Computed values

formula & theory & remark & result \\
\hline
CuS$_2$(100) on top of K$_2$MgH$_4$(001) & r²SCAN+rVV10 with HSE06 band edges & this method failed a lab check: a barrier's change between two metals on one substrate & n-type barrier height 4.11 eV; p-type barrier height 0.49 eV \\
Pd$_5$B$_2$/4H-SiC(0001) & DFT-r2SCAN & - & areal energy density of the interface 1.27 J/m² \\